Calculated properties

InNaCs2F6 (Fm-3m, #225) by DFT-r2SCAN -> ε_inf 2.29
Rb3AgO (Pm-3m) by DFT-r2SCAN -> ε_inf 5.42, wavenumber of the softest optical phonon 36 cm^-1, ω_max(Γ) with LO–TO splitting 226 cm^-1, ν(Ag) for oscillation in unison with its own images 40 cm^-1
orthorhombic Sr2Si by DFT-r2SCAN -> ε_inf 12.44, lowest zone-center optical phonon frequency 61 cm^-1, ω_max(Γ) with LO–TO splitting 252 cm^-1
CuLuPbS3 (Cmcm, #63) by DFT-r2SCAN -> ε_inf 9.03